Simulation summary

## NaLiAgAs (No. 216)
DFT (PBEsol) results
cell volume per atom: 17 Å^3/atom